Crystal  Space group  Case  Method  Remark  Work function [eV]
HfCoSi2  Cmcm  (001) surface, 13.6 Å film  DFT (r2SCAN)  -  4.47
Mg3Zr4  P63/m  (0001) surface plane, slab thickness = 12.4 Å  DFT-PBEsol  -  4.08
NiAuSn4  P21/c  (001) surface, 13.2 Å film  GAM  -  4.12
Sr2NiH5  I4mm  (100) surface, 10.3 Å film  optB88-vdW  -  1.88
Pd4Cu3In2  C2/m  (010) surface plane, slab thickness = 4.0 Å  HISS  -  4.73
Au3Ag2Sn3  P63/mcm  (10-11) surface, 11.2 Å film  DFT-PBEsol  -  4.46
Sc2InN  -  (10-10)-oriented slab, roughly 14 angstroms thick, using the ordered phase's crystallographic axes, outermost indium atoms replaced by aluminum  hybrid DFT (HSE06)  -  3.32
SrAg2GaSi  -  (100)-oriented slab, roughly 9 angstroms thick, using the ordered phase's crystallographic axes, outermost silver atoms replaced by gold  DFT (r2SCAN)  -  3.52
tetragonal Rh2CoSb  -  (100) surface plane, slab thickness = 3.9 Å  hybrid DFT (HSE06)  -  4.42
IrSn2  -  (311) film, about 8 Å thick, with Pb for the outermost Sn  DFT-PBEsol  -  4.31
BaMgAg2In  I-4m2  (100) surface plane, slab thickness = 6.8 Å  HISS  doubtful  3.22
Au2AgZn  R-3m  (10-10) surface, 8.4 Å film  r2SCAN+SOC  doubtful: the cells may differ in a second way, such as a distortion that only some of them made, so their differences needn't come from the stated change  4.60
PtAl4Ge  -  (101)-oriented slab, roughly 14 angstroms thick, using the ordered phase's crystallographic axes, outermost aluminum atoms replaced by indium  DFT (r2SCAN)  -  4.17
HfPdNiAl  P63mc  (10-10) surface, 10.8 Å film  GAM  -  3.85
Ta2PdAl3  P63/mmc  (10-10) surface plane, slab thickness = 4.5 Å  HISS  -  4.45
SrScSn  -  (100)-oriented slab, roughly 7 angstroms thick, using the ordered phase's crystallographic axes, outermost scandium atoms replaced by manganese  rev-vdW-DF2  -  3.34